Simulation summary

With r2SCAN, we obtain for nitrogen at an interstitial site in Sc-Zr-Ni compound ScZr2Ni2 (R-3) an E_bind (single N interstitial) of 4.19 eV, a relaxation volume Ω_rel of an interstitial nitrogen atom of -1.0 Å3 and a difference in total cell magnetic moment (with minus without one interstitial N atom) of 0.00 μB. Calculations on the calcium yttrium oxide CaY2O4 (Cmcm) with PBEsol yield a crystal density of 4.83 g/cm3 and a formation energy with respect to competing phases of 72 meV per atom. With r2SCAN+rVV10, we obtain for ZrLu2CaSeS5 (P1) a crystal density of 4.83 g/cm3, a formation energy with respect to competing phases of 18 meV per atom and a cohesive energy Ec of 5.71 eV atom⁻¹. Calculations on HgCu2GeTeS3 (Cm) with HSE06 yield a magnetic moment per atom of 0.0 Bohr magnetons per atom. With r2SCAN, we obtain for a (115)-oriented surface of titanium aluminum silicide Ti2AlSi3 (Amm2) a surface energy per unit area of 1.8 J/m2. With r2SCAN, we obtain for Al8Sn5N8 (P3m1) a formation enthalpy of -1.2 eV atom⁻¹. Calculations on the copper nickel selenide CuNi2Se6 (Pnnm) with r2SCAN yield a K0 of 77 GPa. With r2SCAN+U ΔSCF, scaled to measurement, we obtain for Y14H3O14F11 (R3) (site: Y1) a lowest Ce³⁺ 4f–5d absorption energy of 2.85 eV. Calculations on Mg9S8Cl14 (P-1) with r2SCAN yield a mean atomic volume of 26 A^3/atom. With r2SCAN, we obtain for HfTaCuGe3Se (P4/nmm) a mean atomic volume of 17 A^3/atom. With r2SCAN+U, we obtain for calcite-type FeBO3 (R-3c) a weighted surface energy of the Wulff shape of 0.94 J/m2, a largest {hkl} Wulff area fraction of 73 %, a degree of flatness of the equilibrium particle shape of 1.34, an elongation ratio of the Wulff shape of 1, a sphericity Ψ of the equilibrium particle shape of 0.88 and a formation energy ΔEf for a 5 nm crystallite of -2.123 eV atom⁻¹. Calculations on the barium beryllium oxide BaBe2O3 (Fddd) (NSP calculation) with r2SCAN yield a mean atomic volume of 13 A^3/atom. With r2SCAN, we obtain for Na8Au2Te5Cl30 (P-1) a magnetic moment per atom of 0.0 Bohr magnetons per atom. With HSE06, as a correction to r2SCAN+rVV10, we obtain for the (010) surface of ZnInGa2As3Te (Pmn21) an IP (HSE06) of 5.19 eV and an EA (HSE06) of 4.21 eV. Calculations on the copper magnesium nickel oxide CuMg11Ni12O24 (Cm) with r2SCAN+U yield a G of 111 GPa and an E-modulus of 278 GPa. With HSE06, we obtain for Rb4SO4Te (Pmc21) a calculated min. direct gap of 3.14 eV, a crystal density of 3.58 g/cm3 and a formation energy with respect to competing phases of 16 meV per atom. Calculations on the tantalum tungsten germanide TaW2Ge (P4/nmm) with r2SCAN yield a formation enthalpy of 0.0 eV atom⁻¹. With r2SCAN, we obtain for the Ni-Pd-Pt compound NiPd2Pt2 (I4/mmm) a magnetic moment per atom of 0.5 Bohr magnetons per atom. Calculations on TcTa3ThY11O28 (P2) with r2SCAN yield a magnetic moment per atom of 0.0 Bohr magnetons per atom. With r2SCAN, we obtain for RbSc2Zr6Ta2O2N9 (P-3m1) a magnetic moment per atom of 0.0 Bohr magnetons per atom. Calculations on the barium holmium gallium selenide Ba2HoGaSe5 (Cmc21) with HSE06 yield a mean atomic volume of 30 A^3/atom. Calculations on the hafnium niobium selenide HfNb3Se2 (P21/m) with r2SCAN+rVV10 yield a crystal density of 8.81 g/cm3, a formation energy with respect to competing phases of 42 meV per atom, a cohesive energy Ec of 6.13 eV atom⁻¹ and a total density of states (TDOS) at EF of 0.39 per eV per atom. With r2SCAN+U, we obtain for the titanium tantalum vanadium oxide TiTaVO6 (P42nm) a K0 of 233 GPa. Calculations on Zn5S3F4 (C2221) with r2SCAN+rVV10 yield an ionisation energy of a hydrogen-like donor of 56.9 meV, an aB* of a hydrogen-like donor of 13.8 Å and a static relative permittivity εr screening a point charge of 9.2. Calculations on ZnSc4HfAs6O24 (C2/m) with r2SCAN yield a mean atomic volume of 13 A^3/atom. With r2SCAN+rVV10, we obtain for Sn3O2F2 (P21/m) a mean atomic volume of 17 A^3/atom. With r2SCAN, we obtain for the yttrium nickel gallium germanide YNiGa3Ge (I4mm) a magnetic moment per atom of 0.0 Bohr magnetons per atom. With r2SCAN+rVV10, we obtain for the (0001) surface of SnSbSe2S2 (P-3m1) a surface energy per unit area of 0.1 J/m2. Calculations on Cu2MgZrO4 (P2/m) with r2SCAN yield a magnetic moment per atom of 0.0 Bohr magnetons per atom. With r2SCAN, we obtain for the titanium tungsten nitride Ti2W3N6 (P6322) a mean atomic volume of 10 A^3/atom. Calculations on Al7CuAg7BTe16 (P2) with HSEsol yield a magnetic moment per atom of 0.0 Bohr magnetons per atom. With HSE06, as a correction to r2SCAN+rVV10, we obtain for the (100) surface of LiCu2TaS4 (P-42m) (against: water) an IP (HSE06) of 5.39 eV and an EA (HSE06) of 2.53 eV.